Calculated properties

Within r²SCAN, an O atom (bonded to 2 In and 1 Zn; 3.99 Å from the defect) at interstitial H (charge +1; as a hydroxyl; nearest metals Ga at 2.3 Å, Zn at 2.6 Å, Zn at 2.8 Å, Ga at 3.3 Å and In at 3.5 Å) in low-density a-InGaZnO4 model with ρ = 5.24 g·cm⁻³ (remark: not checked against measurements; a learned potential made the glass; without the cell's charged background, about 0.2 eV higher per unit of positive charge; with the core hole its sign may differ) is found to have an initial-state contribution to the O 1s binding energy shift from the average over O atoms in the defect-free film of -0.38 eV and an initial-state contribution to the O 1s binding energy shift, referenced to the same atom with no defect present of 0.08 eV.
Within PBE0-D3(BJ)/SMD//B3LYP-D4, HF-induced Si–H bond breaking in the SiGe model cluster SiH(GeH3)F–H in water (explicit solvation by 3 further H2O, 1 mol dm⁻³ etchant, by an associative mechanism) (remark: this method missed its lab check; the change with temperature is unreliable) is found to have a log10(k_Eyring/s⁻¹) per bond at 80 °C with 1 mol/L etchant of 3.1.
a single gas-phase pair of neutral C and Co atoms (lowest electronic state found, unrestricted calculation) was studied in scalar-relativistic CCSD(T) (remark: unlike r2SCAN's), where its N↑ − N↓ at 0.2 Å separation equals 1, its N↑ − N↓ at 0.35 Å separation equals 1 and its N↑ − N↓ at 0.4 Å separation equals 1.
migration of the H atom deeper into Al3Ta at its Al-terminated (110) surface (θ_H = 10.0 nm⁻² (7 atoms/cell), least-bound adatom, IS: lowest on-surface minimum, FS: lowest subsurface minimum at depth ≤ 2.15 Å, rest of the adlayer still adsorbed) was studied in BEEF-vdW on rescaled rev-vdW-DF2 geometries (remark: not checked against measurements), where its ZPE-uncorrected overall barrier equals 0.98 eV.
The removal of one surface atom as SiCl(g) on 4H-SiC(0001), with one OH on each top Si atom, after replacing 3.1 OH per nm² by Cl (0.98 nm² cell) was studied in RPBE//r2SCAN+rVV10 (remark: not checked against measurements; an upper bound; on the hexagonally stacked one of this polytype's two terraces; the starting surface has a lower form), where its E_rem, lowest value among the sites found, any ligands sourced from the surface equals 7.55 eV.
Within harmonic transition-state theory on optB88-vdW//rev-vdW-DF2, the reaction SiClCH2CHCH2(a) → SiCH2CHCH2(a) + Cl(a) on δ-Ni2Si(100), Ni termination, b < a < c axis convention (remark: the same calculation in rev-vdW-DF2 missed its lab check on barriers) is found to have a log10 of the rate constant of the forward reaction in s⁻¹ at 200 °C of 9.1, a log10 of the rate constant of the forward reaction in s⁻¹ at 300 °C of 9.8, a log10 of the rate constant of the forward reaction in s⁻¹ at 400 °C of 10.2 and a log10 k_b (s⁻¹ per site, unit coverages) at 300 °C of 8.2.
Within BEEF-vdW on rescaled rev-vdW-DF2 geometries, P in place of one Si atom in the top plane of the Ni/Si-terminated NiSi(111) surface (axes b < a < c) (remark: the same calculation in rev-vdW-DF2 missed its lab check on pure metals) is found to have a reaction energy of P-for-Si substitution by PH3 gas, with 3/2 H2(g) and solid Si as by-products of -0.67 eV and an impurity segregation energy, E(this site) − E(same site type 4.9 Å deep) of -0.68 eV.
Within HSE06 on r2SCAN geometries, copper interstitial migration in B2Ti in #191 (remark: not checked against measurements; a hybrid on so coarse a k-mesh is unreliable in a metal) is found to have an activation energy for migration within the (001) plane of 1.12 eV.